{"formula": "Au₃In", "sg": "Cmmm", "xc": "LDA", "remark": "doubtful: it includes the strain energy of another functional's geometry", "relative energy vs. the P3̄m1 polymorph [meV/atom]": 49.36}
{"formula": "ordered Si₀.₅Sn₀.₅", "sg": "P6₃/mmc", "xc": "PBEsol", "remark": "doubtful: it includes the strain energy of another functional's geometry", "relative energy vs. the P3̄m1 polymorph [meV/atom]": 127.0}